With HSE06 ΔSCF, we obtain for a Ge atom (bonded to 3 Si at 2.39 to 2.59 Å and 1 Ge at 2.51 Å; 2.1 Å from the defect's centre; 2.1 Å into the Si0.5Ge0.5 from the interface) at a Ge vacancy (charge -2; 0.7 Å into the Si0.5Ge0.5 from the interface) in a stack of epi-Si0.5Ge0.5 on (001) Si with no strain relaxation (remark: atoms' shifts narrowly missed their lab check; one small model of the interface) a ΔBE(Ge 2p) vs. the interior average of defect-free Si0.5Ge0.5 of -0.80 eV.